- Hf3Nb2Ga3 (P63/mcm, hexagonal): r2SCAN meta-GGA C11 276 GPa, C12 108 GPa, C13 67.3 GPa, C33 283 GPa, C44 89.2 GPa